First-principles data

With r2SCAN+rVV10, we obtain for TlScTe2 (I4/mcm) a static k value of 27.1.